Calculated properties

AlWNb (space group Imma); vdW-DF-cx; DOS near EF (about ±0.2 eV) 0.654 states/eV per atom
Ga3PAsN (space group Imm2); HSEsol; computed Eg^dir 0.579 eV
Ni2Ga2Al (space group P-3m1), -0.5% biaxial strain in the (0001) plane; GGA-PBEsol; volume 13 Å³ per atom
Mg3RbKGeP4 (space group P2), +1.2% axial strain in the [001] direction; HSE; computed VBM–CBM gap 1.7 eV
LiCdInSe3 (space group Cm), +2.4% biaxial strain in the (001) plane, other dimensions held; M05-2X; computed VBM–CBM gap 4.2 eV
W2Mo2Se7S (space group Cm); r2SCAN+D3(BJ); unit-cell parameter a 26.57 Å; unit-cell edge length b 3.282 Å; c-axis lattice parameter 5.684 Å; crystallographic density Dx 7.848 g/cc; average nearest-neighbour interatomic distance 2.495 Å; lattice parameter β (conventional cell) 102.3 deg
Sn2Ge2STe3 (space group R3m); SevenNet-0 (machine-learned potential) (remark: without LO-TO splitting); top zone-centre optical mode 196 cm^-1
Pb3HgS2Te2 (space group P3m1); HSE; effective mass of electrons 0.18 m_e
RuMoV2N2 (space group C2); PET-MAD-S 1.6 (machine-learned potential); largest normal-mode wavenumber at the simulation cell's Brillouin-zone center 739.9 cm^-1
AgScBaTe3 (space group Cmcm); r²SCAN; directionally averaged hole effective mass (harmonic mean) 0.310 m_e; largest normal-mode wavenumber at the simulation cell's Brillouin-zone center 200.8 cm^-1
Zr3Pt6Fe2Co (space group C2/m); GGA-PBEsol; polycrystalline longitudinal elastic wave velocity vl 5.035 km/s; polycrystalline transverse sound velocity 2.777 km/s; θD^el 373.4 K
Cu2NiSr (space group R3m); r²SCAN (remark: without LO-TO splitting); top zone-centre optical mode 255 cm^-1
Al3Zr6CN2 (space group C2/m); HSE12s; volume 16 Å³ per atom
PdNiPt8 (space group P4/m), (001)-plane biaxial strain: -1.6%; r²SCAN (remark: doubtful: the cells may be in different spin or electronic states, so their differences needn't come from the stated change; without LO-TO splitting); top zone-centre optical mode 209 cm^-1
InNi3 (space group P6_3/mmc), (11-20)-plane biaxial strain: +1.5%; vdW-DF; magnetic moment 0.0 μB/atom
BiCaBaSbO6 (space group R3); r²SCAN; formation energy -2.2 eV per atom
HfRb2Cl2I4 (space group C2/m), +0.5% axial strain in the [100] direction; LAK; computed VBM–CBM gap 2.8 eV
Pb3SnSe3Te (space group R3m); r2SCAN+SOC; computed Eg^dir 0.920 eV
Ga4Ni3CoGe4 (space group I-42m); GGA-PBEsol; formation energy -0.3 eV per atom
MgIr2Ga (space group Fm-3m); PET-OMat-S (machine-learned potential) (remark: without LO-TO splitting); top zone-centre optical mode 335 cm^-1
Al3Cu (space group C2/c); r²SCAN; DOS near EF (about ±0.2 eV) 0.332 states/eV per atom
ZnAgAu2 (space group R-3m); GGA-PBEsol; volume 16 Å³ per atom
AgLi5Sb2O8 (space group P-4); r²SCAN; bulk elastic modulus 60 GPa
Rh3Ir (space group Cmmm); HSE; volume 14 Å³ per atom
Au2Cs3I (space group P4/mmm); SevenNet-0 (machine-learned potential) (remark: without LO-TO splitting); top zone-centre optical mode 61 cm^-1
NbTi3CN3 (space group P4mm); HISS; computed VBM–CBM gap 0.0 eV
YCa2S3 (space group P-3m1); PET-OMat-S (machine-learned potential); frequency of the lowest Γ-point optical mode (negative values denote imaginary frequencies) 115.5 cm^-1
InGeS (space group R-3m); r²SCAN; effective mass of electrons 0.09 m_e
chromium monogermanide (CrGe) (space group P2_13); MACE-MPA-0 (machine-learned potential) (remark: without LO-TO splitting); top zone-centre optical mode 254 cm^-1
CrTiNa2S4 (space group P2/m), fixed Na2TiCrSe4 cell; r²SCAN; average nearest-neighbour interatomic distance 2.661 Å; mean radius of the first coordination shell around the sulfur site 2.710 Å
PbCdGeO4 (space group Pmc2_1); r²SCAN; d_max from Ge to its first coordination shell 2.018 Å
Sr2SCl2 (space group P-3m1); optB88-vdW (remark: doubtful: it relaxed to a cell whose proportions differ from the given one's by over 8%); elastic constant C13 32.12 GPa; elastic constant C33 31.25 GPa; elastic constant C44 28.41 GPa; Voigt-Reuss-Hill Poisson ratio ν_VRH 0.309